Computed values

zinc-blende ZnS, phosphorus at the sulfur position (P(S)), charge +3, C1 symmetry, local vibrational mode: the highest of 4 found about its light atoms, mainly a stretch of S-P by RPBE at r2SCAN's lattice (remark: the defect has a further local mode, which wasn't calculated; the cell may be too small) → ω_harm (64-site cell, 1 k-point) 430 cm-1
hydroxylated α-Al2O3(0001) (15.3 bridging OH/nm²), band of the Mo-O stretch of O bonded to two Al and Mo (mixed with the Al-O stretch of OH bonded to two Al; Al-O stretch of O bonded to two Al and Mo; one mode per cell) at the reacting site after the step O-H* + MoOCl4 → O-MoOCl3* + HCl, 1.4 nm² supercell by GGA-PBEsol (remark: such values missed their lab check in r2SCAN+rVV10; the product may have lower forms; less sure, as it couples to atoms that were held) → wave number (harmonic) 732 cm-1
Si(001)-(2×1):H surface (termination intact outside the sites involved), band of the Ge-H stretch of GeH bonded to three Si (one mode per cell) at the reacting site before the step Br* + H* → HBr(g) (at neighbouring atoms of two dimers in one row (Ge-Br and Ge-H)), 2.4 nm² supercell by GGA-PBEsol → wave number (harmonic) 2028 cm-1
α-cristobalite SiO2(101) with 4.9 single silanols per nm², band of the symmetric N-C stretch of CH3 bonded to N (3 modes per cell) at the reacting site after the step Hf-O-H* + Hf(NMe2)4 → Hf-O-Hf(NMe2)3* + HNMe2 (earlier: HfCl4 binds at O-H and loses Cl as HCl, then H2O replaces the grafted group's Cl with OH, releasing HCl (three times)), 1.6 nm² cell by rev-vdW-DF2 (remark: such values missed their lab check in r2SCAN+rVV10; the product may have lower forms) → harmonic freq. (intensity-weighted avg.) 954 cm-1
bixbyite In2O3 (Ia-3), Si on In's site next to interstitial O, charge -1, C1 symmetry, local vibrational mode: the highest of 6 found about its light atoms, mainly a stretch of Si-O by RPBE at r2SCAN's lattice (remark: its lab check passed, but had no case like this; further local modes may be missing) → wave number within the harmonic approximation 937 cm-1
clean W(110), band of the Mo-C stretch of C bonded to Mo and O (mixed with the skeletal bend at C bonded to Mo and O; 2 modes per cell) at the reacting site after the step Mo(CO)6 → Mo(CO)5* + CO*, 1.1 nm² supercell by GGA-PBEsol (remark: such values missed their lab check in r2SCAN+rVV10; the product may have lower forms) → harmonic freq. (intensity-weighted avg.) 428 cm-1
θ-TaN(0001), with a full layer of NH in the places of the next N, band of the antisymmetric Ta-N stretch of NH bonded to three Ta (the lower in wavenumber of 2 such; 17 modes per cell), 0.9 nm² supercell by GGA-PBEsol (remark: such values missed their lab check in r2SCAN+rVV10; an idealized termination; less sure, as it couples to atoms that were held) → harmonic freq. (intensity-weighted avg.) 450 cm-1
clean Ir(111), band of the twist of CH2 bonded to C and Ir (mixed with the rock of CH3 bonded to C; one mode per cell) at the reacting site after the step ZnEt* → Zn* + Et* (earlier: ZnEt2 dissociates at its bond to Et), 1.0 nm² supercell by rev-vdW-DF2 (remark: such values missed their lab check in r2SCAN+rVV10; the product may have lower forms) → wave number (harmonic) 879 cm-1
ordered Hf0.5Zr0.5O2 (Pc), scandium–carbon defect pair (Sc(Hf)–C(O)), polar orthorhombic phase, Hf and Zr in alternate (001) planes, charge -1, at a 3-fold site of O, C1 symmetry, local vibrational mode: the only one, mainly a stretch of O-C by PBEsol at r2SCAN's lattice (remark: its lab check passed, but had no case like this; may lie within the host's longitudinal optical band) → wave number within the harmonic approximation 856 cm-1
zinc-blende SiGe (F-43m), P on Si's site next to interstitial F, an ordered alloy, charge 0, Cs symmetry, local vibrational mode: the 3rd highest of 7, in a phonon gap by RPBE at r2SCAN's lattice (remark: its lab check passed, but had no case like this) → ω_harm (64-site cell, 1 k-point) 324 cm-1
clean Cu(110), band of the antisymmetric Cu-N stretch of N bonded to two C and two Cu (mixed with the skeletal bend at N bonded to two C and two Cu; one mode per cell) at the reacting site after the step SiMe3(NMe2) → SiMe3* + NMe2*, 1.1 nm² supercell by GGA-PBEsol (remark: such values missed their lab check in r2SCAN+rVV10; the product may have lower forms) → wave number (harmonic) 379 cm-1
clean Ru(0001), band of the C-H stretch of CH bonded to two C and N (2 modes per cell) at the reacting site after the step SiH3(NiPr2) → SiH3* + NiPr2*, 1.0 nm² supercell by GGA-PBEsol (remark: such values missed their lab check in r2SCAN+rVV10; the product may have lower forms) → harmonic freq. (intensity-weighted avg.) 2530 cm-1
unpassivated Ge(100) reconstructed into asymmetric dimers with p(2×2) periodicity, band of the rock of CH3 bonded to Si (the highest in wavenumber of 3 such; 3 modes per cell) at the reacting site after the step SiMe3(NMe2) → SiMe3* + NMe2*, 1.3 nm² supercell by rev-vdW-DF2 (remark: the product may have lower forms) → harmonic freq. (intensity-weighted avg.) 827 cm-1
2H-AlN, sulfur–carbon defect pair (S(N)–C(N)), charge +1, Cs symmetry, local vibrational mode: the only one, in a phonon gap by HSE06 at r2SCAN's lattice (remark: its lab check passed, but had no case like this) → wave number within the harmonic approximation 591 cm-1
hexagonal GaN, gallium–phosphorus defect pair (Ga(i)–P(N)), charge +1, C1 symmetry, local vibrational mode: the 3rd highest of 4 found about its light atoms, in a phonon gap by HSE06 at r2SCAN's lattice (remark: its lab check passed, but had no case like this) → wave number within the harmonic approximation 405 cm-1
(0001) surface of β-Si3N4 bearing 6.0 NH2 and 6.0 NH per square nanometer, band of the Si-N stretch of NH2 bonded to Hf and Si (the lower in wavenumber of 2 such; one mode per cell) at the reacting site after the step N-H* + HfBr4 → N-HfBr3* + HBr, 1.5 nm² supercell by rev-vdW-DF2 (remark: such values missed their lab check in r2SCAN+rVV10; the product may have lower forms; less sure, as it couples to atoms that were held) → wave number (harmonic) 727 cm-1